| crystal | symmetry | system | method | remark | low-T effective defect formation energy, E<sub>f</sub>^eff, for the on-stoichiometry crystal [eV] |
|---|---|---|---|---|---|
| CuAl | C2/m | native copper interstitial (Cu<sub>i</sub>), β = 125° | r²SCAN + dilute-defect thermodynamics | not checked against measurements | 0.50 |
| Al<sub>3</sub>Zr (zirconium trialuminide) | I4/mmm | native zirconium interstitial (Zr<sub>i</sub>), Strukturbericht D0_23 | PBEsol + dilute-defect thermodynamics | not checked against measurements | 3.90 |
| Al<sub>2</sub>Ca | Fd-3m | vacancy on the aluminum sublattice (VAl) | RPBE + dilute-defect thermodynamics | not checked against measurements | 1.20 |
| Zr<sub>2</sub>Si (dizirconium silicide) | I4/mcm | native silicon interstitial (Si<sub>i</sub>) | r²SCAN + dilute-defect thermodynamics | not checked against measurements | 3.99 |